Computed values

With mBJ, we obtain for ordered Zr$_{0.5}$Hf$_{0.5}$O$_2$ (space group P4/mmm, tetragonal) (pressurized to 5 GPa) a calculated E$_g$^dir of 4.783 eV.